[DFT (r2SCAN)] WMo14Al in P4/mmm: smallest molybdenum–molybdenum separation d_min = 2.70 angstrom, shortest W–Mo bond length = 2.72 angstrom, shortest Mo–Al bond length = 2.75 angstrom
[DFT (r2SCAN)] ordered Mg₀.₅Cd₀.₅S in #115: shortest Mg–S bond length = 2.45 angstrom, shortest Cd–S bond length = 2.54 angstrom
[DFT (r2SCAN)] Pu₂Al₃Ge in #166: smallest aluminum–aluminum separation d_min = 2.74 angstrom, shortest Al–Ge bond length = 2.77 angstrom, shortest Pu–Al bond length = 3.22 angstrom
[DFT (r2SCAN)] HfRh₃H in #221: shortest Rh–H bond length = 1.98 angstrom, shortest Hf–Rh bond length = 2.80 angstrom
[DFT (r2SCAN)] CaScRh in #129: shortest Sc–Rh bond length = 2.67 angstrom, shortest Ca–Rh bond length = 3.17 angstrom
[r2SCAN+rVV10] ordered ScI₁.₅Br₀.₅ in #12: shortest Sc–Br bond length = 2.78 angstrom, shortest Sc–I bond length = 2.89 angstrom
[r2SCAN+rVV10] WMo₃Te₄S₄ in #187: shortest Mo–S bond length = 2.45 angstrom, shortest W–S bond length = 2.45 angstrom, shortest Mo–Te bond length = 2.69 angstrom
[DFT (r2SCAN)] LaNiHf₂N₄ in #63: shortest Ni–N bond length = 1.95 angstrom, shortest Hf–N bond length = 2.13 angstrom, shortest La–N bond length = 2.45 angstrom
[r2SCAN+U] MgCdCo2F8 in Cmmm: shortest Mg–F bond length = 1.99 angstrom, shortest Co–F bond length = 2.01 angstrom, shortest Cd–F bond length = 2.17 angstrom
[r2SCAN+rVV10] C₁₀H₁₁Cl₂NO₂ in #7: shortest C–H bond length = 1.08 angstrom, shortest O–N bond length = 1.22 angstrom, smallest carbon–carbon separation d_min = 1.39 angstrom, shortest C–Cl bond length = 1.82 angstrom
[r2SCAN+U] La2CuO4 in Cmce: shortest Cu–O bond length = 1.92 angstrom, shortest La–O bond length = 2.33 angstrom
[r2SCAN+U] TlCdCrF₆ in #74: shortest Cr–F bond length = 1.90 angstrom, shortest Cd–F bond length = 2.15 angstrom, shortest Tl–F bond length = 2.93 angstrom
[DFT (r2SCAN)] LaAuZnGe₂ in #119: smallest germanium–germanium separation d_min = 2.47 angstrom, shortest Au–Ge bond length = 2.60 angstrom, shortest Zn–Ge bond length = 2.60 angstrom, shortest La–Ge bond length = 3.35 angstrom
[DFT (r2SCAN)] BaAgIn₃ in #63: shortest Ag–In bond length = 2.77 angstrom, shortest Ba–In bond length = 3.63 angstrom
[DFT (r2SCAN)] Ag₂CuF₆ in #14: shortest Cu–F bond length = 1.89 angstrom, shortest Ag–F bond length = 2.18 angstrom
[r2SCAN+U] Li₆V₂O₇ in #2: shortest V–O bond length = 1.77 angstrom, shortest Li–O bond length = 1.93 angstrom
[r2SCAN+rVV10] C₁₆H₁₈O₆ in #2: shortest H–O bond length = 1.00 angstrom, shortest C–H bond length = 1.08 angstrom, shortest C–O bond length = 1.24 angstrom, smallest carbon–carbon separation d_min = 1.37 angstrom
[DFT (r2SCAN)] Ag₁₄ZnSi in #38: shortest Ag–Si bond length = 2.80 angstrom, shortest Ag–Zn bond length = 2.80 angstrom, smallest silver–silver separation d_min = 2.85 angstrom
[DFT (r2SCAN)] Ba₃CaRh₂O₉ in #15: shortest Rh–O bond length = 1.90 angstrom, shortest Ca–O bond length = 2.23 angstrom, shortest Ba–O bond length = 2.80 angstrom
[DFT (r2SCAN)] Ba4MnN4 in P-1: shortest Mn–N bond length = 1.76 angstrom, shortest Ba–N bond length = 2.60 angstrom
[DFT (r2SCAN)] Nb7Au in P4/mmm: smallest niobium–niobium separation d_min = 2.81 angstrom, shortest Nb–Au bond length = 2.90 angstrom
[DFT (r2SCAN)] La₂Pt₄Zn₃Ga in #115: shortest Pt–Zn bond length = 2.51 angstrom, shortest Pt–Ga bond length = 2.55 angstrom, shortest La–Zn bond length = 3.26 angstrom
[DFT (r2SCAN)] K₃BiPu₂O₉ in #8: shortest Pu–O bond length = 1.86 angstrom, shortest Bi–O bond length = 2.09 angstrom, shortest K–O bond length = 2.88 angstrom
[DFT (r2SCAN)] Sr₂Ag₆InGa in #12: shortest Ag–Ga bond length = 2.59 angstrom, shortest Ag–In bond length = 2.75 angstrom, shortest Sr–Ag bond length = 3.36 angstrom
[DFT (r2SCAN)] Sc₅Co₂RhIn₂ in #127: shortest Sc–Co bond length = 2.52 angstrom, shortest Sc–Rh bond length = 2.79 angstrom, shortest Co–In bond length = 2.96 angstrom
[r2SCAN+U] CrMoF₆ in #148: shortest Cr–F bond length = 1.91 angstrom, shortest Mo–F bond length = 2.06 angstrom
[r2SCAN+U+rVV10] Tl2Mn2Cl7 in C2/m: shortest Mn–Cl bond length = 2.31 angstrom, shortest Tl–Cl bond length = 3.05 angstrom
[DFT (r2SCAN)] Sc₅Ni₂Pd in #140: smallest nickel–nickel separation d_min = 2.53 angstrom, shortest Sc–Ni bond length = 2.69 angstrom, shortest Sc–Pd bond length = 2.93 angstrom
[DFT (r2SCAN)] Sr₂CaTaO₆ in #14: shortest Ta–O bond length = 1.99 angstrom, shortest Ca–O bond length = 2.30 angstrom, shortest Sr–O bond length = 2.50 angstrom
[DFT (r2SCAN)] La₂Pd₂Pt in #71: smallest palladium–palladium separation d_min = 2.73 angstrom, shortest Pd–Pt bond length = 2.92 angstrom, shortest La–Pd bond length = 2.97 angstrom
[DFT (r2SCAN)] Ag₃Mn₃VS₈ in #166: shortest V–S bond length = 2.42 angstrom, shortest Mn–S bond length = 2.44 angstrom, shortest Ag–S bond length = 2.70 angstrom
[DFT (r2SCAN)] Na₂ZnPH in #11: shortest Zn–H bond length = 1.72 angstrom, shortest Zn–P bond length = 2.40 angstrom, shortest Na–H bond length = 2.53 angstrom